DFT results

Within PBE0, Cd6Se5Te (P3m1) is found to have a calculated band gap of 1.55 eV.

Within LDA, Co2NiGe6 (P-3m1, trigonal) (under an applied pressure of 12 GPa) is found to have a volume strain εV of -6.693 %.

SnSb2P2I2 (R3m, rhombohedral) was studied in PET-MAD-S 1.6 (machine-learned potential), where its volume per atom equals 29.0 Å^3/atom.

ScNi5 (P6/mmm, hexagonal) (under uniaxial strain of -2.4% in the [0001] direction, other dimensions fixed) was studied in GGA-PBE, where its electronic density of states near the Fermi level (within about 0.2 eV) equals 0.984 states/eV per atom, its spin polarisation near the Fermi level equals -23.52 %, its largest local magnetic moment (spin contribution) equals 0.386 Bohr magnetons, its E_strained − E_unstrained equals 8.581 meV atom⁻¹ and its uniaxial stress (+ tensile, − compressive) equals -8.521 GPa.